Task: estimate the r2SCAN (our DFT code, relaxing) result for a Σ5 twist (100) grain boundary in Cu with C in hole 1 and S for its tight atom.
Answer: mean segregation energy ΔE_seg per point defect -0.678 eV, EGB 0.183 J m-2, grain boundary excess volume 0.864 Å and area-specific resistance 0.9669 fΩ m²

Q: What does r2SCAN give for the Sn dopant occupying void site 1, surrounded by 1 Ti and 8 Si atoms, in the film of amorphous-Ti0.50Si0.50-on-Si contact sample 1?
A: The extra volume due to the impurity atom is 16.7 Å³, the residual energy after dopant removal is 0.00057 eV and the absolute residual volume change after dopant removal is 0.11 Å³.

Task: estimate the r2SCAN (VASP, relaxed) result for Ga for Si in the film (site 3, with 6 Ti, 1 Ge and 1 Si as neighbours) at a contact of amorphous Ti0.50(Si,Ge)0.50 on Si0.5Ge0.5, sample 9.
Answer: ΔE_seg (bulk reference) -0.416 eV, electron injection barrier shift -0.00487 eV and extra volume due to the impurity atom -1.20 Å³

Q: What does kinetic Monte Carlo on BEEF-vdW (VASP) give for oxygen on a monolayer of Pd on Au(111), after 30 L of O2 at 400 K?
A: The O adatom coverage is 0.046 ML.

Q: What does PET-MAD (a learned potential) give for a Σ11(332) grain boundary in Cu with C in hole 1?
A: The mean segregation energy ΔE_seg per point defect is -0.42 eV and the grain boundary excess volume is 0.313 Å.

Task: estimate the PET-MAD (a learned potential) result for P hopping along Si⁰-Si²⁺-O at a thick Si(001)/SiO2 interface, model C (entry 30: Si-Si 2.33 Å, Si-O-Si 141°) at +4.0% strain.
Answer: formation energy referenced to the atom in crystalline Si 2.66 eV and hop reaction energy (EFS − EIS) 0.0352 eV

Task: estimate the r2SCAN (our DFT code, on a learned potential's structure, transmission mesh ang: 180) result for a Σ5(310) grain boundary in W with C in hole 1 and H in hole 2, in a 2-fold cell.
Answer: area-specific resistance 1.586 fΩ m²

Task: estimate the PET-MAD (a learned potential) result for atomic oxygen on the Pt monolayer supported on Ru(0001) at a strain of +2%.
Answer: adsorption energy ΔE_O at θ = 1/4 ML -1.61 eV, O adsorption energy (θ = 1/4 → 1/2 ML) -1.05 eV, adsorption energy E_ads of the O added between 1/2 and 1 ML 0.0369 eV and perpendicular O vibrational frequency at 1/4 ML 407 cm^-1

Task: estimate the PET-MAD (a learned potential) result for a (20-23) grain boundary in ruthenium with one oxygen atom in each of interstices 1, 2 and 3.
Answer: mean segregation energy ΔE_seg per point defect -1.38 eV, EGB -0.691 J m-2 and grain boundary excess volume 0.852 Å

Task: estimate the r2SCAN (our DFT code, on a learned potential's structure) result for a Σ3(111) twin boundary in iridium with silicon replacing the host atom at the small-volume site in a 2-fold supercell.
Answer: area-specific resistance 0.9496 fΩ m²

Q: What does PET-MAD (a learned potential) give for selenium diffusion (charge q = +1) via the Si⁰–Si²⁺–O pathway at the +1.0% strained SiO2/Si(001) interface (model B, entry 30, d(Si–Si) = 2.37 Å, ∠Si–O–Si = 143°)?
A: The hop reaction energy (EFS − EIS) is 1.83 eV and the activation barrier Ea for the diffusion jump is 2.32 eV.

Q: What does PET-MAD (a learned potential) give for As hopping along O-Si⁴⁺-O at a Si(111)/SiO2 interface, model D (around 18: Si-O-Si 138° and 131°)?
A: The formation energy referenced to the atom in crystalline Si is 4.03 eV and the hop reaction energy (EFS − EIS) is 1.28 eV.

Q: What does PET-MAD (a learned potential) give for O2 on O-covered Ir(111) (θO = 1/4 ML)?
A: The activation energy for O2 dissociation is 0.00 eV and the O2 dissociative adsorption energy E_ads is -4.69 eV.

Q: What does LDA (SIESTA, on a learned potential's structure, single-ζ) give for a Σ5(310) boundary in tungsten modeled in a 2-fold cell with an interstitial hydrogen impurity at site 1?
A: The area-specific resistance is 0.9953 fΩ m².

Q: What does r2SCAN give for the Si/amorphous Ti0.50Si0.50 interface (sample 1) with Al in place of Si at site 4 of layer 3 (neighboring atoms: 1 Ti and 4 Si)?
A: The extra volume due to the impurity atom is 2.62 Å³, the residual energy after dopant removal is 4e-05 eV and the absolute residual volume change after dopant removal is 0.050 Å³.

Q: What does PET-MAD (a learned potential, unrelaxed) give for the sulfur dopant on germanium site 8 (surrounded by 9 Ti) in the film of an a-Ti0.62(Si,Ge)0.38-on-Si0.5Ge0.5 contact (sample 3)?
A: The ΔE_seg (bulk reference) is -2.67 eV.